Calculated properties

PBEsol ΔSCF on r2SCAN+rVV10 geometries gives a surface Rh atom (bonded to H and 9 Rh, and to Si of the adsorbate; 0.1 Å above the adsorbate-free surface's top heavy atom; one of 2 alike) beside reacted SiH3 (split into SiH (on Rh) and 2 × H (on Rh)) on bare Rh(111) (coverage 1.01 per nm²) (remark: its lab check passed, but had no case like this; other products may be lower) a core-level Rh 3d5/2 binding energy (from the Fermi level, calibrated to one measured line) of 306.98 eV and a core-level Rh 3d5/2 binding-energy shift (relative to the substrate's own line) of -0.24 eV.